With HSE, we obtain for NbMoSi4 (space group C2/m, no. 12) (at 1.5 GPa) an atomic volume of 13.8 Å3/atom. Calculations on Ga2Al2AsSb3 (space group P3m1, no. 156) (biaxially strained by +1% in the (11-20) plane) with GGA-PBEsol yield an atomic volume of 27.8 Å3/atom. Calculations on Zr2SiAsTe2 (space group P-4m2, no. 115) with LDA yield an atomic volume of 21.8 Å3/atom. With optB88-vdW, we obtain for In2GaP3 (space group I-4m2) (at 4 GPa) an atomic volume of 23.6 Å3/atom. Calculations on HgZn3Se2Te2 (space group R3m) (-1% uniaxial strain along [1-100]) with HSE yield an atomic volume of 27.4 Å3/atom. With GGA-PBEsol, we obtain for HfPdNi2Ge2 (space group P4mm, no. 99) (biaxially strained by +3% in the (001) plane) an atomic volume of 14.7 Å3/atom. Calculations on Rb3Bi3Te2SSe3 (space group Cm, no. 8) with optB88-vdW yield an atomic volume of 34.5 Å3/atom. With PET-OMAD-S (machine-learned potential), we obtain for SrCd5 (space group P6/mmm, no. 191) an atomic volume of 24.6 Å3/atom. Calculations on GaAl2P2As (space group P3m1, no. 156) (biaxially strained by +0.75% in the (0001) plane) with GFN1-xTB (tight binding) yield an atomic volume of 22.1 Å3/atom. Calculations on HfTaMn2 (space group P4/mmm, no. 123) with r²SCAN yield an atomic volume of 14.8 Å3/atom. Calculations on Cs3Sc2AlSb3H3 (space group R3, no. 146) with LDA yield an atomic volume of 29.3 Å3/atom. With PET-OMAD-S (machine-learned potential), we obtain for MgCoGe (space group P4/nmm, no. 129) (biaxially strained by +0.75% in the (001) plane) an atomic volume of 15.2 Å3/atom.